First-principles data

LaScCu3 (Cmcm) by DFT-r2SCAN -> volume-specific absorption cross-section σ_abs/V of a small sphere in H₂O (400–700 nm) 27 μm²/μm³, volume-specific absorption cross-section σ_abs/V of a small sphere in H₂O (700–1350 nm) 3.7 μm²/μm³
PoF4 (I41/amd) by DFT-r2SCAN -> E above hull 51 meV atom⁻¹, atomization energy per atom 3.43 eV per atom, mass density 6.65 g/cm3, formation energy E_f calculated with spin–orbit coupling (SOC) -2.122 eV per atom
La2CuZnAl6 (P4mm) by DFT-r2SCAN -> reflectance dip wavelength 460 nm, reflectance at the dip minimum 57 %
Y3InAl3 (C2/m) by DFT-r2SCAN -> Drude plasma frequency 2.22 eV, rms band velocity at the Fermi level 3.00 ×10⁵ m/s, resistivity–mean free path product (ρλ) 32.3 ×10⁻¹⁶ Ω m², smallest intraband plasma frequency 2.05 eV, largest principal plasma frequency 2.47 eV, figure of merit ρλ along the optimal transport axis 26.5 ×10⁻¹⁶ Ω m²
YCoGa (Pnma) by DFT-r2SCAN -> maximum spin moment within an atomic sphere 1.48 μ_B, splitting between spin-up and spin-down bands averaged over the top 1 eV of filled states 0.046 eV, mean spin splitting ⟨ΔE_s⟩ of the empty bands (lowest 1 eV) 0.053 eV, maximum current spin polarization 16 %, E(best non-AM order) − E(best AM order) 12 meV per magnetic atom
FeRu6Al5 (Cmmm) by DFT-r2SCAN -> Fe 3d electron count per atom (filled states) 6.4, occupied Fe 3d band center relative to the Fermi level -3.36 eV, Ru 4d electron count per atom (filled states) 7.6, occupied Ru 4d band center relative to the Fermi level -2.27 eV, Al 3p electron count per atom (filled states) 2.0, occupied Al 3p band center relative to the Fermi level -3.69 eV
LaMnNi2 (R-3m) by DFT-r2SCAN -> bulk modulus B 82 GPa
AgTe2Se (R3m) by r2SCAN+rVV10 -> theoretical energy band gap 0.00 eV
C4H12N6O3 (P-1) by r2SCAN + spin-orbit coupling -> valence-band spin splitting 0.00 meV, spin-splitting parameter α of the valence band 0.00 eV Å, spin splitting of the conduction band 0.00 meV, k-linear conduction-band spin-splitting coefficient 0.00 eV Å
C7H7ClN2 (Cc) by r2SCAN+rVV10 shifted to the HSE06 gap -> RI at 589 nm (35° from the c axis) 1.58, refractive index at 589 nm for light polarized along b 1.95, n (λ = 589 nm, E at 30° to a) 2.01
Sr2CoCuP2 (P-6m2) by DFT-r2SCAN -> maximum spin moment within an atomic sphere 1.65 μ_B
KLi2Bi (Pmmn) by r2SCAN + spin-orbit coupling -> valence-band spin splitting 0.00 meV, spin-splitting parameter α of the valence band 0.00 eV Å, spin splitting of the conduction band 0.00 meV, k-linear conduction-band spin-splitting coefficient 0.00 eV Å